Calculated properties

r2SCAN run on AlZr3N2 (space group P63/mmc) finished: pressure derivative of the highest mode frequency = 4.5 cm-1/GPa, mode gamma of the highest-energy phonon = 1.57, lowest Grüneisen parameter among modes from 50 cm-1 upward = 1.19, B0 = 176 GPa